Calculated properties

Within DFT-r2SCAN, C15 Laves phase TaV2 is found to have an average DOS within approximately ±0.2 eV of the Fermi level of 1.588 states/eV per atom.